Computed values

crystal	symmetry	case	theory	remark	result
Ba$_{2}$PdAg$_{3}$Sb$_{4}$	P$\bar{4}$m2	Cu$_{Ag}$ defect (4-fold site), 1 in 12	SevenNet-l3i5 (machine-learned potential)	-	substitution energy 0.01 eV
(11$\bar{2}$0)-oriented zeta-V$_{4}$C$_{3}$ surface	-	7.2 Å film	N12	-	density of states within about 0.2 eV of the Fermi level 0.747 states/eV per atom
Fe2Pt6Ni	Fmmm	-	MACE-MPA-0 (machine-learned potential)	-	bulk modulus 232 GPa
Mg2Zn3Te5	I-4m2	(100) surface, 6.6 Å film	HSE	-	theoretical smallest direct gap 2.551 eV
NaAg$_{2}$Cl$_{3}$	I4/mmm	-	r²SCAN+D4	-	mean electron mass 0.33 m_e
HfTiTa$_{2}$Ge$_{2}$	I4mm	-	MS2	-	density of states within about 0.4 eV of the Fermi level 0.538 states/eV per atom
CdHgSSe	P3m1	V$_{Se}$[0] defect (site 2 of 3), 36-atom cell, from the pure elements	GGA-PBEsol	-	defect formation energy 1.66 eV
TaSn4Se10	P-3m1	neutral Se vacancy (site 4 of 5), 45-atom cell, from the pure elements	MACE-MPA-0 (machine-learned potential)	doubtful: it includes the strain energy of another functional's geometry	defect formation energy 0.55 eV
TiIrO$_{4}$	I4$_{1}$md	-	HSE	-	volume 10.5 Å³/atom
Ge$_{3}$AsP$_{2}$	C2/m	atomically thin sheet, 1 layer	HSE06+D3(BJ)	-	theoretical band gap 2.44 eV
(100)-oriented SrMg$_{2}$PtGe surface	I4mm	4.4 Å film	optB86b-vdW	doubtful	density of states within about 0.2 eV of the Fermi level 0.513 states/eV per atom
La2Rh3GaSi4	P-4m2	-	HSE12s	-	density of states within about 0.4 eV of the Fermi level 0.435 states/eV per atom
(10$\bar{1}$0)-oriented Y$_{2}$ZrRh$_{3}$ surface	P$\bar{3}$m1	8.2 Å film	PET-OMat-S (machine-learned potential)	-	surface energy 1.19 J/m2
V3WCo4Ge4	Pm	-	r²SCAN	-	density 9.397 g/cm³; mean distance to the nearest neighbour 2.376 Å; lattice constant a 6.061 Å; lattice constant b 3.625 Å; lattice constant c 6.940 Å; β of the conventional cell 90.11 °
Cr$_{3}$Ta$_{2}$NbC$_{6}$	P3m1	P$_{C}$ defect (site 5 of 6), 1 in 24	GGA-PBEsol	-	substitution energy 0.13 eV
Ge$_{9}$Si$_{7}$	Cm	As$_{Ge}$ defect (site 8 of 9), 1 in 18	HSE	-	theoretical widest gap near the Fermi level 0.754 eV; theoretical gap between filled and empty levels 0.000 eV
Ti$_{3}$VN$_{4}$	Cmmm	neutral vanadium-on-Ti antisite defect (site 1 of 2), 32-atom cell	HSE	-	density of states within about 0.4 eV of the Fermi level 0.372 states/eV per atom
(010)-oriented Mg$_{5}$SSe$_{4}$ surface	Immm	10.8 Å film	GGA-PBEsol	-	surface energy 0.41 J/m2
CaWO4	C2/c	Nb substituting for W, 1 in 4	r²SCAN	-	net spin moment of the cell 1 μB; largest spin moment on one atom 0.174 μB
V$_{2}$FeGa	Ama2	Fe$_{V}$[0] defect (site 1 of 2), 32-atom cell	HSE	-	density of states within about 0.4 eV of the Fermi level 0.458 states/eV per atom
(101)-oriented CaCu$_{8}$As$_{4}$ surface	I4/m	7.1 Å film	GGA-PBEsol	-	density of states within about 0.2 eV of the Fermi level 0.425 states/eV per atom
gamma-Sr$_{2}$GeSe$_{4}$	-	-	PET-OMAD-S (machine-learned potential)	-	energy of formation -1.31 eV/atom
In$_{2}$GaAl$_{3}$P$_{6}$	C2	-	r²SCAN	-	lattice constant a 5.604 Å; lattice constant b 16.89 Å; lattice constant c 5.604 Å
Ti5Te4	I4/m	(110) surface, 7.1 Å film	HISS	-	theoretical band gap 0.00 eV
Ir$_{2}$CoNiAl$_{4}$	P4/mmm	O$_{i}$[0] defect, 32-atom cell	r²SCAN	-	density of states within about 0.4 eV of the Fermi level 0.275 states/eV per atom; spin polarisation near the Fermi level 17.29 %; net spin moment of the cell 3.697 μB; largest spin moment on one atom 1.105 μB
V2Ir9Ni	P4/mmm	neutral Ir vacancy (site 2 of 4), 48-atom cell	r²SCAN	-	density of states within about 0.4 eV of the Fermi level 0.862 states/eV per atom
(0001)-oriented La$_{3}$Y$_{2}$ surface	R$\bar{3}$m	14.6 Å film	GGA-PBEsol	-	density of states within about 0.2 eV of the Fermi level 1.403 states/eV per atom
IrZn$_{15}$	P$\bar{6}$m2	Ag$_{Zn}$ defect (site 1 of 5), 1 in 45	PET-OMAD-S (machine-learned potential)	-	substitution energy -0.25 eV
Rh4CuAl5	P4/mmm	(110) surface, 8.4 Å film	HSE	-	work function 4.70 eV
(110)-oriented Sr$_{2}$MgZn surface	P4/mmm	11.0 Å film	HSE	-	theoretical band gap 0.00 eV
BaAuZnIn	R3m	N$_{i}$[0] defect, 32-atom cell	r²SCAN	-	density of states within about 0.4 eV of the Fermi level 0.512 states/eV per atom
β-Si3N4	P63/m	neutral N vacancy (site 1 of 2), 28-atom cell	mBJ	-	net spin moment of the cell 1 μB; largest spin moment on one atom 0.111 μB